At the r²SCAN+rVV10 level, monoclinic RuGe2 [C2/m] (+1% [100] uniaxial strain, lateral dimensions fixed) shows a near-Fermi-level density of states (DOS, window half-width ≈ 0.2 eV) of 0.162 states/eV per atom, a ΔE vs. the undeformed cell of 1.611 meV/atom and a σ (uniaxial, tension positive) of 3.361 GPa.

According to DFT-LDA, TiAl3-type TaNi3 has a near-Fermi-level density of states (DOS, window half-width ≈ 0.2 eV) of 0.356 states/eV per atom and an average vF of 4.573 10⁵ m/s.

At the DFT (PBEsol) level, Ti3Rh2Ag [P4/mmm] (remark: doubtful) shows a near-Fermi-level density of states (DOS, window half-width ≈ 0.2 eV) of 1.252 states/eV per atom.

At the optB88-vdW level, V3WGa2C2 [P3m1] shows a near-Fermi-level density of states (DOS, window half-width ≈ 0.2 eV) of 0.591 states/eV per atom.

At the TM level, trigonal TaV2SiC4 [P3m1] (ε_biax = +2% in the (10-10) plane, all other strains zero) shows a near-Fermi-level density of states (DOS, window half-width ≈ 0.2 eV) of 0.616 states/eV per atom.

At the r²SCAN+SOC level, trigonal Nb2Ta2CN3 [P3m1] (same cell size and shape as Nb2Mo2CN3) shows a near-Fermi-level density of states (DOS, window half-width ≈ 0.2 eV) of 0.463 states/eV per atom.

According to rSCAN, tetragonal SrNi2Si2 [I4/mmm] has a near-Fermi-level density of states (DOS, window half-width ≈ 0.2 eV) of 0.558 states/eV per atom.

According to rev-vdW-DF2, AuCuAl [Ama2] has a near-Fermi-level density of states (DOS, window half-width ≈ 0.2 eV) of 0.269 states/eV per atom.

At the r2SCAN meta-GGA level, trigonal B3N2Sb [P3m1] shows a near-Fermi-level density of states (DOS, window half-width ≈ 0.2 eV) of 0.143 states/eV per atom.

At the vdW-DF-cx level, monoclinic ZrSeTe [C2/m] (uniaxial [100] strain of -1.6%) shows a near-Fermi-level density of states (DOS, window half-width ≈ 0.2 eV) of 0.133 states/eV per atom.

At the DFT-LDA level, hexagonal YNiSb [P6_3/mmc] (remark: doubtful: the k-mesh, or the interpolation on it, may be too coarse) shows a near-Fermi-level density of states (DOS, window half-width ≈ 0.2 eV) of 0.404 states/eV per atom.

At the HSE06 hybrid DFT level, orthorhombic BaHg2 [Imma] (same cell size and shape as BaIn2) shows a near-Fermi-level density of states (DOS, window half-width ≈ 0.2 eV) of 0.690 states/eV per atom.

At the r2SCAN meta-GGA level, hexagonal AgNi2In [P6_3/mmc] (same cell size and shape as MgNi2In) (remark: doubtful: the average over energy may be far from the value at the Fermi level itself, and can even change the other way) shows a near-Fermi-level density of states (DOS, window half-width ≈ 0.2 eV) of 0.617 states/eV per atom.

According to HSE12, tetragonal BaMg4Sn2Si [P4/mmm] has a near-Fermi-level density of states (DOS, window half-width ≈ 0.2 eV) of 0.091 states/eV per atom.

According to r2SCAN meta-GGA, TiRh2Al [P4/mmm] has a near-Fermi-level density of states (DOS, window half-width ≈ 0.2 eV) of 0.658 states/eV per atom, an average vF of 3.351 10⁵ m/s, an isotropically averaged Drude plasma energy of 4.070 eV, an unscreened plasma energy in the basal plane of 4.658 eV, a Drude plasma energy ħω_p along the c axis of 2.511 eV and a directionally averaged resistivity–mean free path product of 12.06 10⁻¹⁶ Ω m².

According to r2SCAN meta-GGA, rhombohedral Mg2Cu3Bi [R-3m] has a near-Fermi-level density of states (DOS, window half-width ≈ 0.2 eV) of 0.363 states/eV per atom.